orthorhombic V-Ru compound V7Ru5 [#65] was studied in PET-MAD-S 1.6 (machine-learned potential), where its lowest ω_opt(Γ) (< 0 if imaginary) equals 119.5 1/cm.